## antipolar o-Hf0.5Zr0.5O2 (201) film (Pbca, freestanding, 8 cation layers thick), indexed on a 10.0 × 5.2 × 5.1 Å cell, Hf and Zr in alternate planes, with 3 H2O taken up on each face per 75 Å² cell
r²SCAN+rVV10 results
remark: not checked against measurements; sensitive to the arrangement of H
effective coordination number in cation layer 7, counted from the surface with the higher vacuum level: 6.8
effective coordination number in cation layer 8, counted from the surface with the higher vacuum level: 5.7